DFT results

Q: What does B3LYP give for rhodochrosite (manganese carbonate) (R-3c)?
A: The computed band gap is 5.43 eV.

Task: estimate the PBEsol result for Ca2TiZrO6 (P4/mmm).
Answer: volume 12.5 Å³ per atom

Task: estimate the WC result for HgS6Zn5 (P3m1) (cell parameters taken from Cd5HgS6).
Answer: computed band gap 0.38 eV

Task: estimate the PBEsol result for ordered In0.25Ga0.75N (P-4m2).
Answer: elastic constant C33 244.8 GPa, elastic constant C44 121.3 GPa, Poisson's ratio (Hill average) 0.283, Vickers hardness (empirical estimate) 13.22 GPa, longitudinal speed of sound in a polycrystal 6.715 km/s and transverse speed of sound in a polycrystal 3.697 km/s

Task: estimate the HSEsol result for Bi2FeO6Ru (R3) (remark: not the ground state).
Answer: net magnetic moment 0.20 μB per atom

Q: What does GFN1-xTB (tight binding) give for In2Ga3N5 (C2)?
A: The volume is 14.4 Å³ per atom.

Q: What does SevenNet-l3i5 (machine-learned potential) give for HfO14Sc4Si2Zr (Cm)?
A: The formation energy is -3.26 eV per atom.

Q: What does r2SCAN give for CaO6Ru2Sr (I-42m)?
A: The lattice constant a is 5.454 Å, the lattice constant c is 7.960 Å, the density is 5.972 g/cm³, the mean distance to the nearest neighbour is 2.083 Å, the shortest distance from O to its first shell of neighbours is 1.981 Å and the longest distance from O to its first shell of neighbours is 1.990 Å.

Q: What does MACE-MPA-0 (machine-learned potential) give for AlGaO3 (R32) (R32 ordered phase, 75% dissimilar pairs)?
A: The volume is 9.3 Å³ per atom.

Q: What does PBE+U give for NaO6Sr3V (R-3c)?
A: The largest spin moment on one atom is 0.000 μB.

Task: estimate the PBE0 result for As4Ga5InP2 (Pm).
Answer: computed smallest direct gap 2.107 eV

Task: estimate the PBEsol result for ScAlAs2 (P4/mmm).
Answer: mean Fermi velocity 5.901 10⁵ m/s

Task: estimate the LDA result for CaCu5-type Cu5Sr (-2% (0001) biaxial strain).
Answer: mean in-plane stress, positive in tension -2.384 GPa

Task: estimate the HSE06@PBE result for AlN2Y (I41/amd).
Answer: computed band gap 2.30 eV

Q: What does revTPSS give for Ni3Pd3Sb2 (I-4m2) (remark: doubtful)?
A: The density of states within about 0.2 eV of the Fermi level is 0.522 states/eV per atom.

Task: estimate the r2SCAN result for silica (SiO2) (P6422).
Answer: computed band gap 6.29 eV
As measured, SiO2 (amorphous, fused silica) has a band gap of 8.7 eV.

Task: estimate the MACE-MPA-0 (machine-learned potential) result for NiW2 (Fm-3m).
Answer: volume 15.8 Å³ per atom

Task: estimate the PBEsol result for ordered Ge1.5Si1.5N4 (Pm) (+0.75% (100) biaxial strain).
Answer: hole mass (harmonic mean over directions) 1.189 m_e, energy relative to the unstrained cell 1.514 meV/atom and mean in-plane stress, positive in tension 2.884 GPa

Task: estimate the LDA result for ordered Si0.5Ge0.5 (Cm).
Answer: volume 20.9 Å³ per atom

Task: estimate the PBE result for S10Ta3V (P4mm) (under 4 GPa).
Answer: net magnetic moment 0.03 μB per atom

Q: What does RPBE+D4 give for Mg2O3Zn (P-3m1) (uniaxial strain ∥ [0001]: -1.2%)?
A: The energy relative to the unstrained cell is 1.257 meV/atom and the uniaxial stress, positive in tension is -3.410 GPa.

Q: What does PET-OMAD-S (machine-learned potential) give for AgAu4 (C2/m) (uniaxial strain ∥ [010]: +1.5%)?
A: The energy relative to the unstrained cell is 0.894 meV/atom and the uniaxial stress, positive in tension is 1.046 GPa.

Q: What does PBE give for AgCoF6K2 (Fm-3m)?
A: The spin polarisation near the Fermi level is -69.91 % and the largest spin moment on one atom is 2.547 μB.

Task: estimate the rigid-ion Morse (force field) result for Ge2O5Sr (P-1) (remark: doubtful).
Answer: shear modulus (Hill average) 43.77 GPa, Young's modulus (Hill average) 118.7 GPa, Poisson's ratio (Hill average) 0.356, longitudinal speed of sound in a polycrystal 6.123 km/s, transverse speed of sound in a polycrystal 2.896 km/s and elastic Debye temperature 418.7 K

Q: What does r²SCAN+rVV10 give for Al4NiTi (Amm2) (shear strain of +3% between the [100] and [001] directions)?
A: The density of states within about 0.2 eV of the Fermi level is 0.493 states/eV per atom, the energy relative to the unstrained cell is 4.033 meV/atom and the shear stress is 2.999 GPa.

Q: What does HSE06 give for half-Heusler BiLuNi (-1% (001) biaxial strain) (remark: doubtful: the run may have ended in a false, metastable or unconverged electronic or spin state)?
A: The computed smallest direct gap is 1.084 eV.

Q: What does PBE give for tetragonal barium titanate (uniaxial strain ∥ [001]: +0.5%)?
A: The lattice constant a is 3.987 Å, the lattice constant c is 4.202 Å, the density is 5.797 g/cm³, the mean distance to the nearest neighbour is 2.090 Å, the shortest distance from O to its first shell of neighbours is 1.820 Å and the longest distance from O to its first shell of neighbours is 2.004 Å.
As measured, unstrained BaTiO3 (perovskite, P4mm) has a = 3.992 Å and a density of 6.02 g/cm³.

Q: What does LDA give for Ga5P2As3 (Cm)?
A: The formation energy is -0.35 eV per atom.

Q: What does PBE+D3(BJ) give for Se8W3Zr (Pmm2) (uniaxial strain ∥ [001]: +0.5%)?
A: The density of states within about 0.4 eV of the Fermi level is 0.315 states/eV per atom, the energy relative to the unstrained cell is 0.218 meV/atom and the uniaxial stress, positive in tension is 0.799 GPa.

Q: What does PBEsol give for HfZrTi2Si4 (Pmmm) (at 12 GPa)?
A: The density of states within about 0.2 eV of the Fermi level is 0.484 states/eV per atom.

Q: What does PBEsol give for AlGa2P3 (P3m1)?
A: The lowest optical phonon at the zone centre (negative if imaginary) is 70.65 cm⁻¹, the mean electronic relative permittivity is 9.836 and the long-wavelength refractive index (mean over directions) is 3.136.

Q: What does PBE give for Au9HgSn2 (C2) (+1% (001) biaxial strain)?
A: The density of states within about 0.4 eV of the Fermi level is 0.303 states/eV per atom and the mean in-plane stress, positive in tension is 0.796 GPa.